crystal; space group; system; functional; remark; result
amorphous SiO2 with 4.1 OH per nm²; -; "MoO2Cl2 adsorbed on a full inhibitor layer of trimethoxy(propyl)silane (bound by Si(nPr)(OMe)3 + H* → SiC5H13O2* + CH4O; 2.8 per nm²), 1.45 nm² cell"; r2SCAN+rVV10; "one patch of a glass that a learned potential made; the slab has a lower form"; "shortest Mo–O distance between the molecule and an inhibitor (Mo in the molecule, O in the inhibitor) 3.37 Å; height of the precursor's Mo relative to the undisturbed layer's topmost non-H atom 1.4 Å; adsorbate net charge from Bader analysis -0.01 e"
gas-phase dissociation Ge(OMe)2 → Ge(OMe) + OCH3; -; -; B2GP-PLYP-D3(BJ)//ωB97X-D3(BJ); not checked against measurements; dissociation energy at 0 K 4.00 eV
the gas-phase reaction Zn(C2H5)F → Zn(C2H5) + F; -; -; optB88-vdW//PBE0-D3(BJ); not checked against measurements; ΔrH(298 K) 534.9 kJ mol⁻¹
bare Ir(111); -; "surface Ir atom (bonded to 9 Ir, and to O of the adsorbate; 0.1 Å above the adsorbate-free surface's top heavy atom; one of 2 alike) beside the adsorbed product of the step MoO2Cl2 → MoO2Cl* + Cl*, coverage 0.98 per nm²"; r2SCAN ΔSCF on r2SCAN+rVV10 geometries; "its lab check passed, but had no case like this; the product may have lower forms"; "Ir 4f7/2 binding energy (referenced to the Fermi level, calibrated to one measured line) 60.67 eV; Ir 4f7/2 CLS relative to the substrate component -0.14 eV; ΔBE_initial(Ir 4f7/2) vs. substrate peak -0.15 eV; final-state (screening) contribution to the Ir 4f7/2 binding energy shift from the substrate line 0.01 eV"
SiMeCl3 adsorbed on fluorinated monoclinic HfO2(-111), with 18.3 F per nm²; -; molecular adsorption, coverage 0.76 nm⁻²; r2SCAN+rVV10; the surface is metastable, as it has a lower form; "substrate deformation energy E_def,sub 0.04 eV; adsorbate distortion energy 0.01 eV; interaction energy between the distorted adsorbate and distorted surface -0.58 eV; nonlocal vdW term of the adsorption energy -0.35 eV"
amorphous In-Ga oxide (In:Ga = 1:5); -; "Ga atom (bonded to 4 O and 1 H; to 4 O without the defect; 1.99 Å from the defect) at an O vacancy holding two H (charge 0; as two H on metals; the missing O was bonded to 3 Ga; nearest metals Ga at 2.0 Å, Ga at 2.0 Å, Ga at 2.5 Å, Ga at 3.2 Å and Ga at 3.6 Å)"; HSE06 on r2SCAN geometries; "such values missed their lab check; a learned potential made the glass"; C_Q (e²qQ/h) of ⁷¹Ga 15.8 MHz
InSb; No. 216; (110) APB with an in-plane rigid-body translation, laterally translated relative to the ideal structure, repeat distance of 30 Å; HSE06 on r2SCAN geometries; "not checked against measurements; the cell has little or no gap"; calculated band gap of the perfect crystal 0.250 eV
aqueous cleavage of the Sn-O bond of Sn(OH)3-OSn(OH)2CH3 (a cluster model of a tin-oxo resist) by HF with H3O⁺; -; reactants plus 3 explicit H2O, preformed etchant complex conc. 1 M, incoming group attaches to the metal first; PBE0-D3(BJ)/SMD//B3LYP-D4; "this method missed its lab check; includes the metal's uptake of water; the metal may hold too few waters; forms with a further bridge, which can be much lower, were left out"; ΔG of the product complex vs. separated reactants (25 °C) -69.7 kJ mol⁻¹
unpassivated germanium (100) in the p(2×2) tilted-dimer structure; -; "Si atom (in Cl3Si; bonded to 3 Cl, and to Ge of the surface) of reacted SiCl4 (split into Cl3Si (on Ge) and Cl (on Ge)), at a coverage of 0.78/nm²"; HSE06 ΔSCF on r2SCAN+rVV10 geometries; "its lab check passed, but had no case like this; other products may be lower"; Si 2p3/2 XPS binding energy referred to the vacuum level of the surface before adsorption and calibrated to a single measured peak 107.14 eV
(CH₃)₃CN* adlayer on β-Mo₂N(001) (Mo/N termination); -; 1.08 nm² surface supercell; rev-vdW-DF2; -; "work function at a coverage of 0.9 per nm² 3.69 eV; q_Bader per adsorbate (average, 0.9 nm⁻²) -0.93 e; work function at a coverage of 1.9 per nm² 3.45 eV; q_Bader per adsorbate (average, 1.9 nm⁻²) -0.93 e; work function at a coverage of 2.8 per nm² 3.23 eV; q_Bader per adsorbate (average, 2.8 nm⁻²) -0.92 e"
monoclinic ZrO₂; No. 14; Mo_Zr defect, total magnetization (μB): 2 for q = 0, 3 for q = -1; HSE06 + one-dimensional multiphonon theory; such values missed their lab check badly, and real capture can be far faster; "σn(T = 300 K) for direct multiphonon capture of an electron at a defect of charge 0 1.1e-15 cm²; σn(T = 150 K) for direct multiphonon capture of an electron at a defect of charge 0 1.7e-15 cm²; σn(T = 450 K) for direct multiphonon capture of an electron at a defect of charge 0 7.6e-16 cm²; direct multiphonon rate coefficient for electron capture at room temperature into the defect with initial charge q = 0 7.1e-09 cm³/s; thermal activation energy of σn near 300 K, electron capture at q = 0 -0.02 eV"
Ru(0001) (clean surface); -; "surface Ru atom (bonded to 9 Ru, and to N of the adsorbate; 0.1 Å above the adsorbate-free surface's top heavy atom) beside intact adsorbed MeNH2, at a coverage of 0.99/nm²"; r2SCAN on r2SCAN+rVV10 geometries; -; "initial-state Bader charge of Ru (no core hole) 0.11 e; Bader charge on core-ionised Ru, counting the hole's positive charge -0.18 e"
wurtzite ZnO with 8.33% Be on the cation sublattice; -; stress-free, Zn₄₄Be₄O₄₈ SQS supercell, one configuration; r2SCAN meta-GGA; not checked against measurements; k_t² 7.0 %
BuPO3H2 adsorbed on Si(100)-(2×1), with one H on each dimer atom; -; molecular adsorption, coverage 0.42 nm⁻²; ωB97M-V//r2SCAN+rVV10; not checked against measurements; adsorption energy (negative if bound) -0.80 eV
the reaction Al(N(CH3)2)Cl* → Al(N(CH3)2)* + Cl* on Al/Sc-terminated Al3Sc(111); -; -; harmonic transition-state theory on RPBE//rev-vdW-DF2; -; "log10(k1/s⁻¹), forward step, T = 200 °C 11.2; log10(k1/s⁻¹), forward step, T = 300 °C 11.7; log10(k1/s⁻¹), forward step, T = 400 °C 12.0; log10 of the reverse rate coefficient in s⁻¹ per surface site at 300 °C, for unit coverages of the reacting species 10.9"
gas-phase dissociative electron attachment e⁻ + Al(vinyl) → Al⁻ + C2H3; -; -; ωB97M-V//ωB97X-D3(BJ); not checked against measurements; thermodynamic energy threshold E_thr at 0 K 3.17 eV